Computed values

the As–Rh pair (neutral atoms, isolated) (lowest electronic state found, head-on collision, by centre-of-mass energy) was studied in scalar-relativistic LDA (remark: not checked against measurements), where its distance of closest approach at 1 eV equals 1.643 Å, its distance of closest approach at 3 eV equals 1.596 Å, its distance of closest approach at 10 eV equals 1.485 Å, its distance of closest approach at 30 eV equals 1.322 Å, its distance of closest approach at 100 eV equals 1.097 Å and its distance of closest approach at 300 eV equals 0.869 Å.
the N–P pair (neutral atoms, isolated) (lowest electronic state found, head-on collision, by centre-of-mass energy) was studied in scalar-relativistic CCSD(T) (remark: not checked against measurements), where its distance of closest approach at 1000 eV equals 0.3118 Å and its distance of closest approach at 3000 eV equals 0.1814 Å.
Within scalar-relativistic LDA, the Cl–Ge pair (neutral atoms, isolated) (lowest electronic state found, head-on collision, by centre-of-mass energy) (remark: not checked against measurements) is found to have a distance of closest approach at 1000 eV of 0.510 Å and a distance of closest approach at 3000 eV of 0.3378 Å.
Within scalar-relativistic MP2, the Ca–V pair (neutral atoms, isolated) (lowest electronic state found, head-on collision, by centre-of-mass energy) (remark: not checked against measurements; less sure, as one determinant describes the pair poorly) is found to have a distance of closest approach at 1 eV of 2.212 Å and a distance of closest approach at 3 eV of 1.782 Å.
Within scalar-relativistic LDA, the Rb–Hf pair (neutral atoms, isolated) (lowest electronic state found, head-on collision, by centre-of-mass energy) (remark: not checked against measurements) is found to have a distance of closest approach at 300 eV of 0.928 Å, a distance of closest approach at 1000 eV of 0.684 Å and a distance of closest approach at 3000 eV of 0.506 Å.
Within scalar-relativistic CCSD(T), the Be–Kr pair (neutral atoms, isolated) (lowest electronic state found, head-on collision, by centre-of-mass energy) (remark: not checked against measurements) is found to have a distance of closest approach at 1000 eV of 0.334 Å and a distance of closest approach at 3000 eV of 0.1957 Å.
the Na–Mn pair (neutral atoms, isolated) (lowest electronic state found, head-on collision, by centre-of-mass energy) was studied in scalar-relativistic r2SCAN (remark: not checked against measurements), where its distance of closest approach at 1 eV equals 2.126 Å, its distance of closest approach at 3 eV equals 1.785 Å, its distance of closest approach at 10 eV equals 1.424 Å, its distance of closest approach at 30 eV equals 1.144 Å, its distance of closest approach at 100 eV equals 0.861 Å and its distance of closest approach at 300 eV equals 0.611 Å.
Within scalar-relativistic CCSD(T), the Cu–Hf pair (neutral atoms, isolated) (lowest electronic state found, head-on collision, by centre-of-mass energy) (remark: not checked against measurements; lacks spin-orbit coupling, which matters here) is found to have a distance of closest approach at 3 eV of 1.759 Å, a distance of closest approach at 10 eV of 1.538 Å and a distance of closest approach at 30 eV of 1.315 Å.
an isolated pair of neutral Ti and Cd atoms (lowest electronic state found, head-on collision, by centre-of-mass energy) was studied in scalar-relativistic Hartree-Fock (remark: not checked against measurements), where its distance of closest approach at 3000 eV equals 0.4157 Å.
Within scalar-relativistic ωB97M-V, the He–Cs pair (neutral atoms, isolated) (lowest electronic state found, head-on collision, by centre-of-mass energy) (remark: not checked against measurements) is found to have a distance of closest approach at 1 eV of 2.099 Å, a distance of closest approach at 3 eV of 1.765 Å, a distance of closest approach at 10 eV of 1.384 Å, a distance of closest approach at 30 eV of 1.031 Å, a distance of closest approach at 100 eV of 0.720 Å and a distance of closest approach at 300 eV of 0.4879 Å.
Within scalar-relativistic Hartree-Fock, an isolated pair of neutral Ca and Ir atoms (lowest electronic state found, head-on collision, by centre-of-mass energy) (remark: not checked against measurements; lacks spin-orbit coupling, which matters here) is found to have a distance of closest approach at 3 eV of 1.943 Å, a distance of closest approach at 10 eV of 1.584 Å, a distance of closest approach at 30 eV of 1.341 Å and a distance of closest approach at 100 eV of 1.079 Å.
Within scalar-relativistic ωB97M-V, the B–Y pair (neutral atoms, isolated) (lowest electronic state found, head-on collision, by centre-of-mass energy) (remark: not checked against measurements) is found to have a distance of closest approach at 1 eV of 1.630 Å, a distance of closest approach at 3 eV of 1.494 Å, a distance of closest approach at 10 eV of 1.267 Å, a distance of closest approach at 30 eV of 1.045 Å, a distance of closest approach at 100 eV of 0.803 Å and a distance of closest approach at 300 eV of 0.576 Å.
an isolated pair of neutral Ne and Cr atoms (lowest electronic state found, head-on collision, by centre-of-mass energy) was studied in scalar-relativistic Hartree-Fock (remark: not checked against measurements), where its distance of closest approach at 1 eV equals 1.997 Å, its distance of closest approach at 3 eV equals 1.676 Å, its distance of closest approach at 10 eV equals 1.364 Å, its distance of closest approach at 30 eV equals 1.117 Å, its distance of closest approach at 100 eV equals 0.824 Å and its distance of closest approach at 300 eV equals 0.588 Å.
Within scalar-relativistic LDA, an isolated pair of neutral Ge and Lu atoms (lowest electronic state found, head-on collision, by centre-of-mass energy) (remark: not checked against measurements) is found to have a distance of closest approach at 1000 eV of 0.659 Å and a distance of closest approach at 3000 eV of 0.483 Å.
Within scalar-relativistic MP2, the Na–Re pair (neutral atoms, isolated) (lowest electronic state found, head-on collision, by centre-of-mass energy) (remark: not checked against measurements; lacks spin-orbit coupling, which matters here) is found to have a distance of closest approach at 3 eV of 1.987 Å, a distance of closest approach at 10 eV of 1.582 Å, a distance of closest approach at 30 eV of 1.285 Å and a distance of closest approach at 100 eV of 0.991 Å.
the Ar–V pair (neutral atoms, isolated) (lowest electronic state found, head-on collision, by centre-of-mass energy) was studied in scalar-relativistic CCSD(T) (remark: not checked against measurements), where its distance of closest approach at 1 eV equals 2.161 Å, its distance of closest approach at 3 eV equals 1.856 Å, its distance of closest approach at 10 eV equals 1.552 Å, its distance of closest approach at 30 eV equals 1.259 Å, its distance of closest approach at 100 eV equals 0.941 Å and its distance of closest approach at 300 eV equals 0.710 Å.
the Pd–Ir pair (neutral atoms, isolated) (lowest electronic state found, head-on collision, by centre-of-mass energy) was studied in scalar-relativistic ωB97M-V (remark: not checked against measurements; lacks spin-orbit coupling, which matters here), where its distance of closest approach at 1 eV equals 1.931 Å, its distance of closest approach at 3 eV equals 1.836 Å, its distance of closest approach at 10 eV equals 1.659 Å, its distance of closest approach at 30 eV equals 1.448 Å and its distance of closest approach at 100 eV equals 1.195 Å.
the N–Sc pair (neutral atoms, isolated) (lowest electronic state found, head-on collision, by centre-of-mass energy) was studied in scalar-relativistic LDA (remark: not checked against measurements), where its distance of closest approach at 1 eV equals 1.197 Å, its distance of closest approach at 3 eV equals 1.155 Å, its distance of closest approach at 10 eV equals 1.055 Å, its distance of closest approach at 30 eV equals 0.910 Å, its distance of closest approach at 100 eV equals 0.724 Å and its distance of closest approach at 1000 eV equals 0.3405 Å.
the Mn–Se pair (neutral atoms, isolated) (lowest electronic state found, head-on collision, by centre-of-mass energy) was studied in scalar-relativistic ωB97M-V (remark: not checked against measurements), where its distance of closest approach at 1 eV equals 1.744 Å, its distance of closest approach at 3 eV equals 1.662 Å, its distance of closest approach at 10 eV equals 1.495 Å, its distance of closest approach at 30 eV equals 1.278 Å, its distance of closest approach at 100 eV equals 1.016 Å and its distance of closest approach at 300 eV equals 0.788 Å.
the F–Hf pair (neutral atoms, isolated) (lowest electronic state found, head-on collision, by centre-of-mass energy) was studied in scalar-relativistic r2SCAN (remark: not checked against measurements), where its distance of closest approach at 300 eV equals 0.689 Å, its distance of closest approach at 1000 eV equals 0.4901 Å and its distance of closest approach at 3000 eV equals 0.3353 Å.
the Na–W pair (neutral atoms, isolated) (lowest electronic state found, head-on collision, by centre-of-mass energy) was studied in scalar-relativistic PBE0 (remark: not checked against measurements; lacks spin-orbit coupling, which matters here), where its distance of closest approach at 1 eV equals 2.103 Å, its distance of closest approach at 3 eV equals 1.891 Å, its distance of closest approach at 10 eV equals 1.577 Å, its distance of closest approach at 30 eV equals 1.284 Å and its distance of closest approach at 100 eV equals 0.988 Å.
Within scalar-relativistic ωB97M-V, an isolated pair of neutral Fe and Sn atoms (lowest electronic state found, head-on collision, by centre-of-mass energy) (remark: not checked against measurements) is found to have a distance of closest approach at 1 eV of 1.959 Å, a distance of closest approach at 3 eV of 1.839 Å, a distance of closest approach at 10 eV of 1.629 Å, a distance of closest approach at 30 eV of 1.385 Å, a distance of closest approach at 100 eV of 1.106 Å and a distance of closest approach at 300 eV of 0.852 Å.
the Cl–Pt pair (neutral atoms, isolated) (lowest electronic state found, head-on collision, by centre-of-mass energy) was studied in scalar-relativistic LDA (remark: not checked against measurements), where its distance of closest approach at 300 eV equals 0.833 Å, its distance of closest approach at 1000 eV equals 0.602 Å and its distance of closest approach at 3000 eV equals 0.4248 Å.
the Li–S pair (neutral atoms, isolated) (lowest electronic state found, head-on collision, by centre-of-mass energy) was studied in scalar-relativistic PBE0 (remark: not checked against measurements), where its distance of closest approach at 1 eV equals 1.434 Å, its distance of closest approach at 3 eV equals 1.334 Å, its distance of closest approach at 10 eV equals 1.128 Å, its distance of closest approach at 30 eV equals 0.848 Å, its distance of closest approach at 100 eV equals 0.585 Å and its distance of closest approach at 300 eV equals 0.3982 Å.